First-principles data

crystal; symmetry; case; theory; remark; result
monoclinic Ga₂O₃; -; K dopant on a Ga site, octahedral Ga site, charge -2, no free-carrier scattering, 1e20 defects/cm³; r2SCAN + T-matrix and Boltzmann transport; "this method missed its lab check on dopants that give free carriers; the longest shear waves are probably too slow"; mean rate of pure mass-difference scattering of phonons by defects at 1 THz 0.015 ns⁻¹
4H-SiC; P63mc; K on Si's site, 4H polytype, quasi-cubic (k) Si site, charge +1, 2 unpaired electrons, no free-carrier scattering, 1e20 defects/cm³; r2SCAN + T-matrix and Boltzmann transport; "this method missed its lab check on dopants that give free carriers; leaves out scattering by the defect's spin or reorientation"; "mean rate of pure mass-difference scattering of phonons by defects at 2 THz 0.011 ns⁻¹; mean rate of pure mass-difference scattering of phonons by defects at 3 THz 0.062 ns⁻¹; mean rate of pure mass-difference scattering of phonons by defects at 4 THz 0.22 ns⁻¹; mean rate of pure mass-difference scattering of phonons by defects at 6 THz 1.7 ns⁻¹; mean rate of pure mass-difference scattering of phonons by defects at 8 THz 14 ns⁻¹; mean rate of pure mass-difference scattering of phonons by defects at 12 THz 18 ns⁻¹"
ZnInGaO₄; R3m; Sb dopant on a Zn site, ordered model, charge +1, no free-carrier scattering, 1e20 defects/cm³; r2SCAN + T-matrix and Boltzmann transport; "this method missed its lab check on dopants that give free carriers; the real, disordered material conducts heat much less well"; mean rate of pure mass-difference scattering of phonons by defects at 1.5 THz 0.60 ns⁻¹